Calculated properties

Mo1 S8 Ti2 Zr1 in No. 10, -2.25% uniaxial strain parallel to [100]
functional: r²SCAN+rVV10
magnetic moment: 0.14 μB/atom

ReO3-type titanium(III) fluoride
functional: SOGGA
magnetic moment: 0.25 μB/atom

Pt2 U1 in No. 63
functional: HSE06
magnetic moment: 0.72 μB/atom

Mg1 Mn2 O5 Sn2 in No. 8
functional: HSE06
remark: not the ground state
magnetic moment: 1.00 μB/atom

Mn7InN2 in P4/mmm
functional: PBEsol
remark: doubtful
magnetic moment: 0.04 μB/atom

C1 Cr2 Pt1 W1 in No. 123, +0.5% biaxial strain parallel to (001)
functional: PBEsol+SOC
magnetic moment: 0.00 μB/atom

LaCr2SiGeC in P4mm
functional: HISS
magnetic moment: 0.77 μB/atom

Co1 Ru1 Ta2 in No. 123, at 4 gigapascals
functional: SCAN
magnetic moment: 0.00 μB/atom